Compound, Space group, Case, Method, Remark, Result
V2FePt3, "Cmmm, orthorhombic", "(010)-oriented surface, 17.0 Å thick", PBEsol, not the ground state; doubtful, net spin moment 0.21 μ_B/atom
Ba5TaN4F2, "Amm2, orthorhombic", "neutral N_i defect, 36-atom simulation cell, with respect to the elemental phases", r2SCAN, -, defect formation enthalpy ΔHf -2.90 eV
YAgAl4Ge2, "R-3m, rhombohedral", "(10-10)-oriented surface, 4.9 Å thick", r2SCAN, -, average distance from each atom to its closest neighbor 2.587 Å; vertical distance between the film's topmost and bottommost nuclei 4.153 Å; minimum interatomic distance 2.460 Å
Sr4GeS5, "I4, tetragonal", "La_Sr defect, on 1 of 16 sublattice sites", HSE06, "doubtful: the cells may differ in a second way, such as a distortion that only some of them made, so their differences needn't come from the stated change", theoretical largest spacing between adjacent energy levels near the Fermi level 2.788 eV; theoretical energy of the lowest unoccupied state relative to the highest occupied state 0.000 eV
ZrTiCoPd, -, "film with its surfaces parallel to the (110) planes, ~8 Å thick, indexed on the ordered crystal's axes, outermost Co replaced by Ni", PBEsol, -, work function 3.89 eV
C14 ZrV2, -, "(10-10)-oriented surface, 8.9 Å thick", HSE06, -, density of states N(E) averaged over approximately EF ± 0.2 eV 1.003 states/eV per atom
In6GaNAs6, "Cm, monoclinic", "neutral V_In defect (site 5 of 6), 42-atom simulation cell, with respect to the elemental phases", LDA, doubtful: it includes the strain energy of another functional's geometry, defect formation enthalpy ΔHf 3.20 eV
W2Mo, "Cmmm, orthorhombic", -, HSE06, -, density of states N(E) averaged over approximately EF ± 0.4 eV 0.350 states/eV per atom
HfW2O8, "P-3m1, trigonal", "two-dimensional crystal, 2-layer slab", HSE06+D3, -, energy of cleavage 0.44 J/m²
FeCo2PdNi4, "P-4m2, tetragonal", "neutral Fe_Ni defect (next to 4 Co, 4 Ni and 4 Pd), 32-atom simulation cell, with respect to the elemental phases", PBEsol, -, defect formation enthalpy ΔHf -0.19 eV
InGa2P2As, "Pmm2, orthorhombic", "S_As defect (next to 4 Ga), on 1 of 4 sublattice sites", SCAN+rVV10, doubtful: it includes the strain energy of another functional's geometry, substitution energy 0.31 eV
La2PtPd2, "Immm, orthorhombic", -, r2SCAN+rVV10, -, theoretical band-gap energy 0.00 eV